First-principles data

Calculations on the gas-phase dissociative electron attachment e⁻ + InMe2(NC4H8) → InMe2 + NC4H8⁻ (ligand: pyrrolidino) with CCSD(T)//ωB97X-D3(BJ) (remark: not checked against measurements) yield a 0 K thermochemical limit for the reaction of 2.17 eV.
With B2GP-PLYP-D3(BJ)//ωB97X-D3(BJ), we obtain for the gas-phase dissociative ionization e⁻ + Ga(NMe2)2 → Ga(NMe2) + NMe2⁺ (rearranged) + 2 e⁻ (remark: not checked against measurements) a 0 K thermochemical limit for the reaction of 6.81 eV.
Calculations on the gas-phase dissociative ionization e⁻ + TaMeCl4 → TaMeCl3⁺ + Cl + 2 e⁻ with CCSD(T)//ωB97X-D3(BJ) (remark: not checked against measurements) yield a 0 K thermochemical limit for the reaction of 10.65 eV.
Calculations on the gas-phase dissociative electron attachment e⁻ + CoCp(C2Me2)(CO) → CoCp(C2Me2)⁻ + CO (C2Me2: 2-butyne) with r²SCAN-D4//ωB97X-D3(BJ) (remark: not checked against measurements) yield a 0 K thermochemical limit for the reaction of 0.56 eV.